{"formula": "amorphous InGaZnO4 cooled from the melt at 3 K/ps", "case": "Ga atom (with a share of the trapped electrons; neighbours O at 1.88, 1.90, 1.98 and 2.01 Å; nearest metal In at 2.62 Å; 4.37 Å from the defect) at interstitial H (charge -1; as a hydroxyl; nearest metals Ga at 2.2 Å, In at 2.5 Å, Zn at 2.6 Å, Ga at 2.7 Å and Ga at 2.8 Å)", "xc": "r2SCAN", "remark": "such values missed their lab check; a learned potential made the glass; it may ionize in a larger cell; metals trap two of the electrons, and in HSE06 such forms are almost never as stable as charge +1; includes a lasting rearrangement of the glass; the sign means little, as η is near 1", "quadrupole coupling C_Q of ⁷¹Ga [MHz]": 7.3, "field-gradient asymmetry η": 0.93}